{"formula": "amorphous In-Ga-Zn-O (In:Ga:Zn = 3:1:2)", "case": "O atom (neighbours Ga at 1.85 Å (which has 4 O), Zn at 2.06 Å (4 O), In at 2.08 Å (5 O)), quenched structure 6, no defects, broadening of 1 eV, energy axis shifted so the ZnO peak matches experiment", "xc": "LAK with a full core hole on r2SCAN geometries", "remark": "such values missed their lab check; a learned potential made the glass", "oxygen K-edge XAS onset (0.25 Mb cross-section threshold) [eV]": 531.67, "spectral centroid E_c of the oxygen K-edge absorption in the range 528 to 548 eV [eV]": 538.33, "energy of the 1st of 2 peaks in the oxygen K-edge X-ray absorption spectrum [eV]": 534.3, "O K-edge NEXAFS peak energy (2nd peak out of 2) [eV]": 546.8}
{"formula": "layered hexagonal (held flat) Al0.75Sc0.25N with Mg on 8.33% of the cation sites and Zr on 8.33% of the cation sites", "case": "stress-free, one quasi-random Al28Sc12Zr4Mg4N48 cell", "xc": "r2SCAN+rVV10", "remark": "not checked against measurements", "unit-cell dimension a [angstrom]": 3.457, "lattice parameter c [angstrom]": 4.334}